{"formula": "tetragonal lanthanum palladium gallium nitride (LaPdGaN)", "sg": "P4/nmm", "case": "V(Ga)^0, 32 atoms per supercell", "xc": "hybrid DFT (HSE06)", "D(E) averaged from about 0.4 eV below to about 0.4 eV above E_F [states/eV per atom]": 0.237}
{"formula": "orthorhombic intermetallic SrIrIn4", "sg": "Pmma", "xc": "DFT (r2SCAN)", "D(E) averaged from about 0.4 eV below to about 0.4 eV above E_F [states/eV per atom]": 0.277}
{"formula": "orthorhombic copper zinc lead sulfide (Cu2ZnPbS4)", "sg": "Pmn2_1", "xc": "DFT-PBEsol", "D(E) averaged from about 0.4 eV below to about 0.4 eV above E_F [states/eV per atom]": 0.416}
{"formula": "tetragonal intermetallic TiAuAl2", "sg": "P4/mmm", "xc": "DFT (r2SCAN)", "D(E) averaged from about 0.4 eV below to about 0.4 eV above E_F [states/eV per atom]": 0.446}
{"formula": "orthorhombic intermetallic La6AgAu3", "sg": "Amm2", "xc": "r²SCAN+D3(BJ)-ATM", "D(E) averaged from about 0.4 eV below to about 0.4 eV above E_F [states/eV per atom]": 0.977, "mixing energy relative to La3Au2 and La3Ag2 in the I4/mmm structure [meV/atom]": -1.448}
{"formula": "La2Ni2GeSi", "sg": "P-6m2", "case": "neutral Si vacancy, 24-atom cell", "xc": "DFT (r2SCAN)", "D(E) averaged from about 0.4 eV below to about 0.4 eV above E_F [states/eV per atom]": 0.869}
{"formula": "L12 FePd3", "sg": "Pm-3m", "xc": "DFT (r2SCAN)", "D(E) averaged from about 0.4 eV below to about 0.4 eV above E_F [states/eV per atom]": 0.729, "DOS spin polarization near E_F [%]": -48.82, "highest spin moment of any atom [Bohr magnetons]": 3.487, "measured": "ordered moment = 3.1 μB (Cu3Au type, for Fe, atomically ordered, neutron diffraction)"}
{"formula": "hexagonal tantalum selenide (TaSe2)", "sg": "P-6m2", "case": "Ru(Ta) (site 1 of 3), 1 of 16 replaced", "xc": "rVV10", "remark": "doubtful: the cells may differ in a second way, such as a distortion that only some of them made, so their differences needn't come from the stated change", "D(E) averaged from about 0.4 eV below to about 0.4 eV above E_F [states/eV per atom]": 0.582}
{"formula": "CaCu2P2", "sg": "I4/mmm", "case": "As substituting for P, 1 in 18", "xc": "DFT (LDA)", "D(E) averaged from about 0.4 eV below to about 0.4 eV above E_F [states/eV per atom]": 0.288}
{"formula": "rhombohedral CoGe2PdSi2", "sg": "R3m", "xc": "hybrid DFT (HSE06)", "D(E) averaged from about 0.4 eV below to about 0.4 eV above E_F [states/eV per atom]": 0.181}
{"formula": "tetragonal rhodium indium silicide (Rh2InSi)", "sg": "P4/mmm", "case": "V(Rh)^0, 32 atoms per supercell", "xc": "DFT (r2SCAN)", "D(E) averaged from about 0.4 eV below to about 0.4 eV above E_F [states/eV per atom]": 0.323}
{"formula": "tetragonal intermetallic Ta2WRu9", "sg": "P4/mmm", "case": "V(Ru)^0 (site 1 of 4), 48 atoms per supercell", "xc": "GAM", "D(E) averaged from about 0.4 eV below to about 0.4 eV above E_F [states/eV per atom]": 1.109}